First-principles data

Compound	Symmetry	Method	Result
Sn4PdRh3La2	P-4m2	DFT-r2SCAN	interband ε2 at 3 eV 8.2; interband ε2 at 5 eV 7.2
GaCuIrTi	F-43m	DFT-r2SCAN	interband ε2 at 3 eV 15; interband ε2 at 5 eV 10
InRhHf	Cmcm	DFT-r2SCAN	interband ε2 at 0.5 eV 66; interband ε2 at 0.75 eV 56; interband ε2 at 1 eV 43; interband ε2 at 1.25 eV 28; interband ε2 at 1.5 eV 25; interband ε2 at 2 eV 20
TiNbC	R-3m	DFT-r2SCAN	interband ε2 at 0.5 eV 68; interband ε2 at 0.75 eV 39; interband ε2 at 1 eV 27; interband ε2 at 1.25 eV 24; interband ε2 at 1.5 eV 27; interband ε2 at 2 eV 17
Mo6W3NbTa2	Immm	DFT-r2SCAN	interband ε2 at 0.5 eV 37; interband ε2 at 0.75 eV 34; interband ε2 at 1 eV 35; interband ε2 at 1.25 eV 35; interband ε2 at 1.5 eV 34; interband ε2 at 2 eV 21
Mo2Ba2N5	C2/m	DFT-r2SCAN	interband ε2 at 3 eV 3.8; interband ε2 at 5 eV 6.7
Sc4Pt2Ga5	P2/m	DFT-r2SCAN	interband ε2 at 3 eV 13; interband ε2 at 5 eV 9.5
MnN	P63/mmc	DFT-r2SCAN	interband ε2 at 3 eV 11; interband ε2 at 5 eV 8.1
La3Pd2Sn3	Cmcm	DFT-r2SCAN	interband ε2 at 0.5 eV 37; interband ε2 at 0.75 eV 30; interband ε2 at 1 eV 25; interband ε2 at 1.25 eV 22; interband ε2 at 1.5 eV 19; interband ε2 at 2 eV 18
ZnIr2Si	Cmcm	DFT-r2SCAN	interband ε2 at 0.5 eV 68; interband ε2 at 0.75 eV 36; interband ε2 at 1 eV 20; interband ε2 at 1.25 eV 13; interband ε2 at 1.5 eV 13; interband ε2 at 2 eV 18
BaIr2Si2	Fddd	DFT-r2SCAN	interband ε2 at 0.5 eV 49; interband ε2 at 0.75 eV 36; interband ε2 at 1 eV 19; interband ε2 at 1.25 eV 15; interband ε2 at 1.5 eV 12; interband ε2 at 2 eV 7.6
Ti6SiAs2	P-62m	DFT-r2SCAN	interband ε2 at 3 eV 14; interband ε2 at 5 eV 11
Zn2AuCa	Cmcm	DFT-r2SCAN	interband ε2 at 3 eV 4.8; interband ε2 at 5 eV 4.6
In2IrMg8	Immm	DFT-r2SCAN	interband ε2 at 3 eV 13; interband ε2 at 5 eV 3.0
ThYbGe2O7	C2	DFT-r2SCAN	interband ε2 at 3 eV 0.29; interband ε2 at 5 eV 0.30
L12 Ni3Pt	Pm-3m	DFT-r2SCAN	interband ε2 at 3 eV 11; interband ε2 at 5 eV 5.5
SrMgAu11	C2/m	DFT-r2SCAN	interband ε2 at 3 eV 7.4; interband ε2 at 5 eV 4.9
Al2PtPdZr2	P-6m2	DFT-r2SCAN	interband ε2 at 0.5 eV 63; interband ε2 at 0.75 eV 35; interband ε2 at 1 eV 28; interband ε2 at 1.25 eV 30; interband ε2 at 1.5 eV 24; interband ε2 at 2 eV 15
In3Rh2Zr3	P-62m	DFT-r2SCAN	interband ε2 at 0.5 eV 53; interband ε2 at 0.75 eV 38; interband ε2 at 1 eV 40; interband ε2 at 1.25 eV 35; interband ε2 at 1.5 eV 31; interband ε2 at 2 eV 24
rutile RuO2	-	DFT-r2SCAN	interband ε2 at 3 eV 5.9; interband ε2 at 5 eV 5.1
Ga2PtSc8	C2/m	DFT-r2SCAN	interband ε2 at 3 eV 10; interband ε2 at 5 eV 6.6
Au4Y	I4/m	DFT-r2SCAN	interband ε2 at 0.5 eV 14; interband ε2 at 0.75 eV 22; interband ε2 at 1 eV 38; interband ε2 at 1.25 eV 34; interband ε2 at 1.5 eV 29; interband ε2 at 2 eV 18
AlAu5	C2/m	DFT-r2SCAN	interband ε2 at 3 eV 8.0; interband ε2 at 5 eV 4.8
PtPdLaCa	F-43m	DFT-r2SCAN	interband ε2 at 0.5 eV 12; interband ε2 at 0.75 eV 6.7; interband ε2 at 1 eV 8.8; interband ε2 at 1.25 eV 21; interband ε2 at 1.5 eV 20; interband ε2 at 2 eV 15
BaNiPdSn2	I-4m2	DFT-r2SCAN	interband ε2 at 3 eV 7.3; interband ε2 at 5 eV 7.2
Mg2Ir5CuB2	P4/mbm	DFT-r2SCAN	interband ε2 at 3 eV 12; interband ε2 at 5 eV 8.3
Pt4CaGe12	Im-3	DFT-r2SCAN	interband ε2 at 3 eV 19; interband ε2 at 5 eV 7.8
AgCuCa4	C2/c	DFT-r2SCAN	interband ε2 at 3 eV 2.4; interband ε2 at 5 eV 2.3
Al15Ga3Cu2La5	I4mm	DFT-r2SCAN	interband ε2 at 3 eV 20; interband ε2 at 5 eV 7.9
Rh4Ir5	I4/mmm	DFT-r2SCAN	interband ε2 at 0.5 eV 169; interband ε2 at 0.75 eV 79; interband ε2 at 1 eV 58; interband ε2 at 1.25 eV 48; interband ε2 at 1.5 eV 44; interband ε2 at 2 eV 38
InCo4Yb7Ge12	P4/m	DFT-r2SCAN	interband ε2 at 3 eV 16; interband ε2 at 5 eV 9.9
BiNiY	P63mc	DFT-r2SCAN	interband ε2 at 3 eV 14; interband ε2 at 5 eV 9.1